Crystal	Symmetry	Case	Functional	Remark	Result
Cu₂HgSnSe₃S	Cm	Sn monovacancy, in the growth environment that most promotes this defect	r2SCAN with HSE06 band edges	further charges may be stable	formation energy (E_F = E_g/2) 2.39 eV
(110)-oriented Cu₂MgSiTeSe₃ surface	Cm	terminated by a half layer of Mg over Te, from the bulk band edges	DFT-r2SCAN	-	VBM depth below vacuum 5.16 eV
TiFeIrAl	F4̄3m	-	r2SCAN with HSE06 band edges	-	Fermi-level limit for hole doping measured upward from the top of the valence band -0.08 eV; n-type doping limit below the CBM 0.71 eV
UHI2	R3m	-	r2SCAN+rVV10	-	layer exfoliation energy 15.8 meV/Å^2; per-atom exfoliation energy 58 meV/atom; monolayer IP 4.24 eV
Ag3SbSe2S2	C2	interstitial H	r2SCAN+rVV10 with HSE06 band edges	-	zero-phonon energy for hole capture at a centre of charge 0 0.89 eV; relaxation energy for hole capture in charge state 0 0.42 eV; avg. phonon energy (h⁺ capture at q = 0) 23 meV; classical activation energy for non-radiative capture of a hole by the defect with charge 0 0.13 eV; luminescence band maximum for radiative capture of a hole by the defect with charge 0 0.47 eV; PL FWHM (300 K, hole capture, initial charge 0) 0.36 eV
AgAlTeSe	I2₁2₁2₁	Si incorporated on the Al sublattice, in the growth environment that most promotes this defect	r2SCAN+rVV10 with HSE06 band edges	-	formation energy (E_F = E_g/2) 0.63 eV
anti-bixbyite Mg₃P₂	-	Mg interstitial	DFT-HSE06	further charges may be stable	trap level E_t − E_v (+2/+1) 2.08 eV; trap depth E_c − E_t (+2/+1) 0.16 eV; trap level E_t − E_v (+1/0) 2.20 eV; donor ionization energy (+1/0) 0.04 eV
(101̄0)-oriented Y₃Mg₃AgAu₂ surface	P6̄2m	terminated by Au over Y and, on the other side, terminated by Mg over YMgAg	DFT-r2SCAN	-	average surface energy 1.17 J m⁻²; mean direction-averaged surface stress (tensile positive) 0.4 N/m
InAlN₂	I4̄2d	O incorporated on the N sublattice, host decomposition products as atomic reservoirs	r2SCAN with HSE06 band edges	-	defect formation energy at the valence band maximum (q = +1) -1.60 eV; defect formation energy at the valence band maximum (q = 0) 0.91 eV
beta-PbO	-	Li incorporated on the Pb sublattice	r2SCAN+rVV10 with HSE06 band edges	further charges may be stable	acceptor ionization energy (0/-1) 0.51 eV; trap depth E_c − E_t (0/-1) 2.44 eV
Sr2La2MgRuO8	P-1	(001) surface, ending in half a plane of O over 2 Sr	DFT-r2SCAN	-	surface energy σ 1.31 J m⁻²
(010)-oriented monoclinic Y₂MoO₆ surface	-	terminated by 2 O over 2 O, 2 O and Y, from the bulk band edges	DFT-r2SCAN	-	EA 4.71 eV